Simulation summary

1. MoF(ads) + H(ads) → Mo(ads) + HF(ads) on Si-terminated Mo₅Si₃(110): harmonic transition-state theory on optB88-vdW//rev-vdW-DF2 (remark: the same calculation in rev-vdW-DF2 missed its lab check on barriers; the saddle is only one stage's, and another may be higher; DFT didn't follow the whole path; the saddle is mainly another motion than the bond's breaking) log10(kf/s⁻¹) at 200 °C, per site at unit coverages -11.5, log10(kf/s⁻¹) at 300 °C, per site at unit coverages -6.9, log10(kf/s⁻¹) at 400 °C, per site at unit coverages -3.6, log10 of the reverse reaction rate per site in s⁻¹ at unit coverages and 300 °C 12.8
2. conversion of adsorbed Al(CH₃)₂ and adsorbed IrCl(CO)₃ into adsorbed Al(CH₃)₂Cl and adsorbed Ir(CO)₃ on Al/Ir-terminated IrAl(110): harmonic transition-state theory on rev-vdW-DF2 (remark: this method missed its lab check on barriers) log10(kf/s⁻¹) at 200 °C, per site at unit coverages 9.2, log10(kf/s⁻¹) at 300 °C, per site at unit coverages 9.9, log10(kf/s⁻¹) at 400 °C, per site at unit coverages 10.4, log10 of the reverse reaction rate per site in s⁻¹ at unit coverages and 300 °C 2.2